## gaseous NiF(dmamp), name: (1-dimethylamino-2-methyl-2-propoxo)fluoronickel
B2GP-PLYP-D3(BJ)//ωB97X-D3(BJ) results
remark: the singlet is spin-contaminated, so the true gap may differ much
ΔE(triplet → singlet) excluding zero-point energy: 0.50 eV

## dititanium nitride (P4₂/mnm, No. 136), Al substitutional on Ti, chemical potentials bounded by the elemental phases or spontaneous vacancy formation, competing compounds not considered
r²SCAN results
remark: not checked against measurements
defect formation energy of dissolved Al, Ti-rich chemical potentials, bulk Al reference: 1.95 eV
defect formation energy of dissolved Al, N-rich chemical potentials, bulk Al reference: -0.25 eV

## a-TiO₂ with an OH site density of 4.1 sites/nm², reaction O-H* + HfCpCl3 → O-HfCl3* + CpH (HfCpCl3 = trichloro(cyclopentadienyl)hafnium), slab cell with a surface area of 1.46 nm²
r²SCAN+rVV10 results
remark: one patch of a glass that a learned potential made
dTS(H–C) of the bond formed in the reaction: 1.32 angstrom
dTS(Hf–O) of the bond formed in the reaction: 2.06 angstrom
dTS(O–H) of the bond cleaved in the reaction: 1.32 angstrom
lower bound on the imaginary frequency of the transition state: 958 cm^-1

## solid Ir(C6H8)(C5H4Me) (C6H8 has SMILES C1=CCCC=C1), molecular crystal, space group P21/c, Z = 4 in the primitive cell
r²SCAN+rVV10//rev-vdW-DF2 results
remark: the same calculation in rev-vdW-DF2 missed its lab check on differences between like compounds
static energy of sublimation ΔE_sub, phonons and molecular vibrations excluded: 108.3 kJ mol⁻¹
Δ_subH at 298 K: 102.6 kJ mol⁻¹